Computed values

| Crystal | Symmetry | Case | Method | Calculated occupied-unoccupied gap [eV] | Total spin moment per cell [μB] | Largest single-site spin moment (m_max) [μB] |
|---|---|---|---|---|---|---|
| Cs4KLiFe2F12 | R-3m, rhombohedral | Pb substitutional on Fe, sublattice concentration 1/4 | DSH | 3.763 | 16 | 4.462 |